DFT results

Compound, Symmetry, Case, Theory, Remark, Result
adsorbed Ta[N(CH₃)₂]4 on the aluminum-terminated (110) surface of Al₃Ta, -, -, optB88-vdW//rev-vdW-DF2, the same calculation in rev-vdW-DF2 missed its lab check, "formation energy relative to Ta(s), CH₄(g), NH₃(g) and H₂(g) 4.69 eV"
InGaZnO₄ in a low-density amorphous state at 5.53 g/cm³, -, "O atom (bonded to 2 In and 1 Ga at 1.86 to 2.16 Å), defect-free, quenched sample 1", LAK on r²SCAN geometries, such values missed their lab check; a learned potential made the glass, ¹⁷O quadrupolar coupling constant C_Q 4.92 MHz
Pca2_1 ZrO₂ (001) slab in vacuum (6 cation layers), -, "polar axis c, with 1 HF taken up on each face per 27 Å² cell, faces named by its polarization as cut", r²SCAN on r²SCAN+rVV10 geometries, "not checked against measurements; the film left that phase as it relaxed, and what it became depends on the search; sensitive to the arrangement of H", ΔE_vac (P+ surface minus P− surface) -0.20 eV
beta-Si3N4, P63/m, Y on Si's site, DD-RSH-CAM, this method missed its lab check on levels, "zero-phonon line for electron capture in charge state 0 5.57 eV; Franck–Condon shift for electron capture at charge 0 2.35 eV; emission peak energy for radiative electron capture in charge state 0 3.22 eV; PL FWHM (300 K, electron capture, initial charge 0) 0.98 eV"
"clean (010)-oriented NiSi surface (Pnma convention, b shorter than a and c)", -, "Hf atom (bonded to 4 Cl, and to 2 Ni and Si of the surface) of intact adsorbed HfCl4, coverage 0.89 per nm²", RPBE ΔSCF on r²SCAN+rVV10 geometries, "not checked against measurements; the thin slab distorts; the surface is metastable, as it has a lower form; less sure for a transition metal in a compound", "Hf 4f7/2 chemical shift from hafnium bonded to 4 Cl in the free HfCl₄ molecule, vacuum-referenced by adding the adsorbate-free surface's work function -3.26 eV"
bare W(110) surface, -, "O atom (bonded to C, and to 2 W of the surface) of intact adsorbed HCOOH, coverage 0.88 per nm²", r²SCAN on r²SCAN+rVV10 geometries, -, "ground-state Bader charge of O -1.17 e; Bader charge on core-ionised O, counting the hole's positive charge -0.76 e; extra electrons in the adsorbate's Bader volumes with the core hole relative to the ground state (overestimate of charge transfer) 0.58"
reaction Ru(CO)* → Ru* + CO* on Ru/Si-terminated CsCl-type RuSi(110), -, -, RPBE//rev-vdW-DF2, this method puts whole depositions too far uphill, reaction energy with each species adsorbed separately 0.28 eV
Al-doped rutile TiO₂ with 1 Al replacing Ti and 1 interstitial H per 8 formula units, -, "lowest arrangement found, stress-free, space group P1, the ideal rutile cell's axes a ≤ b", PBEsol on r²SCAN+rVV10 geometries, this method missed its lab check, "ε∞,aa 6.41; ε^∞_bb 6.50; ε^∞_cc 7.49"